* vacant O site in amorphous In–Ga–Sn oxide (In:Ga:Sn = 4:1:1), average over sites: HISS + transition-state theory with r2SCAN prefactors (remark: a learned potential made the glass; not checked against measurements; leaves out hops that are too fast for the theory, which lowers the mean) log10 of the vacancy hop rate (s⁻¹), lowest-barrier hop, charge state +2, 100 °C 1.5, log10 of the vacancy hop rate (s⁻¹), lowest-barrier hop, charge state +2, 250 °C 4.8, log10 of the vacancy hop rate (s⁻¹), lowest-barrier hop, charge state +2, 400 °C 6.7
* N2 as a molecular interstitial in an amorphous oxide with cation composition In:Zn = 5:1, sites beside voids, averaged: HISS + transition-state theory with r2SCAN prefactors (remark: a learned potential made the glass; not checked against measurements; a lower hop is often missed; one hop doesn't show how mobile it is) log₁₀(k/s⁻¹) of the lowest-barrier N2 migration hop at 100 °C, q = 0 -11.4, log₁₀(k/s⁻¹) of the lowest-barrier N2 migration hop at 250 °C, q = 0 -4.6, log₁₀(k/s⁻¹) of the lowest-barrier N2 migration hop at 400 °C, q = 0 -0.8
* vacant O site in amorphous In–Ga–Zn oxide (In:Ga:Zn = 2:1:3), average over sites: DD-PBE0 + transition-state theory with r2SCAN prefactors (remark: a learned potential made the glass; not checked against measurements) log10 of the vacancy hop rate (s⁻¹), lowest-barrier hop, charge state +2, 100 °C 4.5, log10 of the vacancy hop rate (s⁻¹), lowest-barrier hop, charge state +2, 250 °C 6.9
* an O vacancy holding one H in amorphous InGaZnO4 of low density (4.75 g/cm³), mean over sites: DD-PBE0 + transition-state theory with r2SCAN prefactors (remark: a learned potential made the glass; not checked against measurements) log10 of the jump rate in Hz at 250 °C, lowest-barrier H hop between metal neighbours, charge state +1 -1.6, log10 of the jump rate in Hz at 400 °C, lowest-barrier H hop between metal neighbours, charge state +1 1.9
* F occupying the oxygen site in amorphous 1:4:1 In-Ga-Zn oxide, average over sites: r2SCAN + transition-state theory (remark: a learned potential made the glass; not checked against measurements; a lower hop is often missed; one hop doesn't show how mobile it is) log10 Γ for the lowest-barrier hop of F to another site, Γ in s⁻¹, q = +1, 100 °C -8.6, log10 Γ for the lowest-barrier hop of F to another site, Γ in s⁻¹, q = +1, 250 °C -2.5, log10 Γ for the lowest-barrier hop of F to another site, Γ in s⁻¹, q = +1, 400 °C 0.9
* V_OH defect (one H inside an O vacancy) in a-In-Sn-Zn-O with In:Sn:Zn = 4:1:1, average over sites: DD-PBE0 + transition-state theory with r2SCAN prefactors (remark: a learned potential made the glass; not checked against measurements; in r2SCAN it would probably ionise first at some sites) log10 of the jump rate in Hz at 100 °C, lowest-barrier H hop between metal neighbours, charge state +1 -6.9, log10 of the jump rate in Hz at 250 °C, lowest-barrier H hop between metal neighbours, charge state +1 -1.2, log10 of the jump rate in Hz at 400 °C, lowest-barrier H hop between metal neighbours, charge state +1 2.0
* interstitial Cl in a non-crystalline In-Ga-Zn mixed oxide (In:Ga:Zn = 4:1:1 by moles of metal), average over sites: HSE06 + transition-state theory with r2SCAN prefactors (remark: a learned potential made the glass; not checked against measurements; a lower hop is often missed; one hop doesn't show how mobile it is) log10 Γ for the lowest-barrier hop of Cl to another site, Γ in s⁻¹, q = -1, 100 °C -8.8, log10 Γ for the lowest-barrier hop of Cl to another site, Γ in s⁻¹, q = -1, 250 °C -2.5, log10 Γ for the lowest-barrier hop of Cl to another site, Γ in s⁻¹, q = -1, 400 °C 1.1
* oxygen vacancy (V_O) in amorphous gallium zinc oxide with Ga:Zn = 1:1, average over sites: r2SCAN + transition-state theory (remark: a learned potential made the glass; not checked against measurements; leaves out hops that are too fast for the theory, which lowers the mean) log10 of the vacancy hop rate (s⁻¹), lowest-barrier hop, charge state +2, 250 °C 5.3, log10 of the vacancy hop rate (s⁻¹), lowest-barrier hop, charge state +2, 400 °C 6.9
* V_OH defect (one H inside an O vacancy) in a-In-Ga-Mg-O with In:Ga:Mg = 1:1:1, average over sites: r2SCAN + transition-state theory (remark: a learned potential made the glass; not checked against measurements) log10 of the jump rate in Hz at 100 °C, lowest-barrier H hop between metal neighbours, charge state +1 -9.2, log10 of the jump rate in Hz at 250 °C, lowest-barrier H hop between metal neighbours, charge state +1 -2.7, log10 of the jump rate in Hz at 400 °C, lowest-barrier H hop between metal neighbours, charge state +1 0.9
* interstitial O in a non-crystalline In-Ga-Zn mixed oxide (In:Ga:Zn = 2:1:1 by moles of metal), average over sites: HSE06 (relaxed in HSE06) + transition-state theory with r2SCAN prefactors (remark: a learned potential made the glass; not checked against measurements; it may sooner change its charge at most sites; a lower hop is often missed) log₁₀ of the minimum-barrier hop rate (per s) of the spare O²⁻ ion, charge -2, at 100 °C 0.8, log₁₀ of the minimum-barrier hop rate (per s) of the spare O²⁻ ion, charge -2, at 250 °C 4.4
* interstitial H in amorphous Sn-Zn oxide (Sn:Zn = 1:1), mean over sites: HISS + transition-state theory with r2SCAN prefactors (remark: a learned potential made the glass; not checked against measurements; only 5 of 18 sites gave a value; in r2SCAN it would probably ionise first at most sites; a larger cell would probably lower r2SCAN's barrier at some sites) log10 of the hop rate (s⁻¹) for the lowest-barrier jump of metal-bound H to form a hydroxyl, charge state -1, 100 °C 1.5, log10 of the hop rate (s⁻¹) for the lowest-barrier jump of metal-bound H to form a hydroxyl, charge state -1, 250 °C 4.9, log10 of the hop rate (s⁻¹) for the lowest-barrier jump of metal-bound H to form a hydroxyl, charge state -1, 400 °C 6.8
* F_O defect in a-In-Zn-O (In/Zn = 2/1), average over sites: r2SCAN + transition-state theory (remark: a learned potential made the glass; not checked against measurements; a lower hop is often missed; one hop doesn't show how mobile it is) log10 Γ for the lowest-barrier hop of F to another site, Γ in s⁻¹, q = +1, 100 °C -3.6, log10 Γ for the lowest-barrier hop of F to another site, Γ in s⁻¹, q = +1, 250 °C 1.3, log10 Γ for the lowest-barrier hop of F to another site, Γ in s⁻¹, q = +1, 400 °C 4.0
* oxygen vacancy (V_O) in amorphous tin zinc oxide with Sn:Zn = 2:1, average over sites: HISS + transition-state theory with r2SCAN prefactors (remark: a learned potential made the glass; not checked against measurements) log10 of the vacancy hop rate (s⁻¹), lowest-barrier hop, charge state +2, 100 °C 1.9, log10 of the vacancy hop rate (s⁻¹), lowest-barrier hop, charge state +2, 250 °C 5.2, log10 of the vacancy hop rate (s⁻¹), lowest-barrier hop, charge state +2, 400 °C 7.0
* H2 as a molecular interstitial in an amorphous oxide with cation composition Ga:Zn = 2:1, sites beside voids, averaged: HSE06 (relaxed in HSE06) + transition-state theory with r2SCAN prefactors (remark: a learned potential made the glass; not checked against measurements) log₁₀(k/s⁻¹) of the lowest-barrier H2 migration hop at 100 °C, q = 0 1.6, log₁₀(k/s⁻¹) of the lowest-barrier H2 migration hop at 250 °C, q = 0 4.6, log₁₀(k/s⁻¹) of the lowest-barrier H2 migration hop at 400 °C, q = 0 6.2
* interstitial H in a non-crystalline In-Hf-Zn mixed oxide (In:Hf:Zn = 3:1:2 by moles of metal), average over sites: r2SCAN + transition-state theory (remark: a learned potential made the glass; not checked against measurements; in r2SCAN it would probably ionise first at some sites) log10 of the jump rate in Hz at 100 °C, lowest-barrier H hop between metal neighbours, charge state -1 0.5, log10 of the jump rate in Hz at 250 °C, lowest-barrier H hop between metal neighbours, charge state -1 4.1, log10 of the jump rate in Hz at 400 °C, lowest-barrier H hop between metal neighbours, charge state -1 6.0
* interstitial O in amorphous In-Ga oxide (In:Ga = 1:2), mean over sites: HSE06 (relaxed in HSE06) + transition-state theory with r2SCAN prefactors (remark: a learned potential made the glass; not checked against measurements; it may sooner change its charge at most sites; a lower hop is often missed) log10 Γ for the lowest-barrier hop of the O–O bond onto a different pair of O, Γ in s⁻¹, q = 0, 100 °C -6.8, log10 Γ for the lowest-barrier hop of the O–O bond onto a different pair of O, Γ in s⁻¹, q = 0, 250 °C -1.1, log10 Γ for the lowest-barrier hop of the O–O bond onto a different pair of O, Γ in s⁻¹, q = 0, 400 °C 2.1